Simulation summary

Within HISS, monoclinic rhodium indium oxide (RhInO4) (space group P21/c) (remark: doubtful) is found to have a calculated smallest direct gap of 1.255 eV.
triclinic AsCl3FRb (space group P1) was studied in SCAN0, where its calculated bandgap energy equals 5.59 eV.
orthorhombic scandium niobium oxide (ScNbO4) (space group Cmc21) (+2.4% biaxial strain in the (001) plane) was studied in r2SCAN meta-GGA, where its lowest ω_opt(Γ) (< 0 if imaginary) equals -31.34 cm⁻¹.
Within vdW-DF2, tetragonal lithium silver gallium sulfide (LiAgGa2S4) (space group I-42m) is found to have a modulus of rigidity (Hill average) of 20.78 GPa, a Young's modulus E in the Hill approximation of 54.32 GPa, an elastic stiffness constant C11 of 65.44 GPa, an elastic stiffness constant C12 of 43.74 GPa, an elastic stiffness constant C13 of 34.69 GPa and an elastic stiffness constant C33 of 65.36 GPa.
Within HSE06 hybrid DFT, wolframite InO4Ta is found to have a calculated smallest direct gap of 5.506 eV.
Within r2SCAN meta-GGA, orthorhombic Al3GaN3P (space group Amm2) (-1.5% uniaxial strain along [010], other dimensions held) (remark: doubtful: the gap is so narrow that the bands may be crossed or inverted) is found to have a calculated bandgap energy of 0.04 eV.
rhombohedral Bi2Se2SnTe2 (space group R3m) (-1.6% biaxial strain in the (0001) plane) was studied in OFR2, where its calculated bandgap energy equals 0.00 eV.
monoclinic Ba2S2Se2Si (space group P21/m) was studied in r2SCAN meta-GGA, where its total (electronic + ionic) dielectric constant equals 11.1.
hexagonal MnSn intermetallic (space group P6/mmm) was studied in r2SCAN meta-GGA, where its average volume per atom equals 19.0 A^3/atom.
Within r2SCAN meta-GGA, monoclinic lead germanide (Pb2Ge3) (space group C2/m) is found to have a mean bond length between the Pb site and its 4 nearest neighbours of 2.825 Å.
Within HSE06 hybrid DFT, monoclinic C3N6Y2 (space group C2/m) (-1.5% biaxial strain in the (001) plane) is found to have a calculated bandgap energy of 3.54 eV.
Within vdW-DF, TiAl3-type Pd3In (space group I4/mmm) is found to have a lowest ω_opt(Γ) (< 0 if imaginary) of 111.2 cm⁻¹.
Within HSE06 hybrid DFT, triclinic AlGaMgS3Te (space group P1) is found to have a theoretical density of 3.292 g/cm³, an avg. NN distance rNN of 2.344 Å, a unit cell dimension a of 5.633 Å, a cell length b of 5.855 Å, a cell length c of 6.471 Å and an average distance d_avg from S to the 3 nearest atoms of 2.349 Å.
orthorhombic Y2CuAgSn intermetallic (space group Amm2) (at 4 GPa) was studied in r2SCAN+SOC, where its calculated bandgap energy equals 0.00 eV.
Within r2SCAN+rVV10, monoclinic CdHg2Se4Te2Zn3 (space group Cm) is found to have an average volume per atom of 27.3 A^3/atom.
Ni2Cd3 (space group P-3m1) was studied in PET-OMat-S (machine-learned potential), where its heat of formation equals 0.06 eV atom⁻¹.